First-principles data

* I-43d Bi4Si3O12(110) on P-3m1 Hf2N2S(01-11): r²SCAN+rVV10 with HSE06 band edges (remark: this method missed its lab check) CBO (Bi4Si3O12 relative to Hf2N2S) 0.96 eV